Computed values

formula & space group & system & method & remark & result \\
\hline
Nb2N & P-31m, no. 162 & dissolved Pd, rich limits from the elemental reference phases or the onset of spontaneous vacancy formation, neglecting secondary compound phases & RPBE on r2SCAN geometries & the same calculation in r2SCAN missed its lab check & equilibrium activation energy of diffusion by Nb vacancies, from its most stable site (Nb-rich) 5.39 eV; equilibrium activation energy of diffusion by Nb vacancies, from its most stable site (N-rich) 4.17 eV \\
NbSi2 & P6_222, no. 180 & dissolved Mn, rich limits from the elemental reference phases or the onset of spontaneous vacancy formation, neglecting secondary compound phases & optB86b-vdW on r2SCAN geometries & the same calculation in r2SCAN missed its lab check; this route is in doubt & equilibrium activation energy of diffusion by Nb vacancies, from its most stable site (Nb-rich) 8.91 eV; equilibrium activation energy of diffusion by Nb vacancies, from its most stable site (Si-rich) 6.48 eV \\